Computed values

PBEsol run on GaNbCGe (space group R3m) finished: heat of formation = 0.44 eV/atom
PBEsol run on Ru2B3 (space group P63/mmc) finished: cell parameter a = 2.891 Å, cell parameter along the c axis = 12.75 Å, mass per unit volume = 8.440 g/cm³, mean nearest-neighbour (NN) spacing = 2.044 Å; vs lab value: a = 2.904, c = 12.812 Å (W2B5 type, arc-melted, X-ray powder diffraction), density 8.32 g/cm³ (hexagonal, theoretical density from lattice)
PET-OMat-S (machine-learned potential) run on WMoRuO9 (space group P4mm), +2% biaxial strain in the (110) plane finished: V/N = 14.2 Å³/atom
PBE run on CaB2PtO6 (space group R-3) finished: hole effective mass (harmonic mean over directions) = 2.329 m₀
PET-OMat-S+D3(BJ) (machine-learned potential) run on calcium magnesium silicide (CaMgSi) (space group Pnma), +2.4% uniaxial strain along [001], other dimensions held finished: E(ε) − E(0) = 3.641 meV per atom, tension-positive uniaxial stress = 2.141 GPa
PBEsol run on InGa4As2Sb3 (space group I-4m2), +2.4% biaxial strain in the (001) plane finished: V/N = 27.9 Å³/atom
LDA run on TiVO4 (space group P21/c), +1% biaxial strain in the (001) plane finished: maximum first-shell O–neighbour separation r_max = 1.960 Å, out-of-plane strain normal to (001) = -0.792 %
r²SCAN+rVV10 run on PZT 50/50 (Pb2ZrTiO6) (space group P4/mmm) finished: hole effective mass (harmonic mean over directions) = 0.459 m₀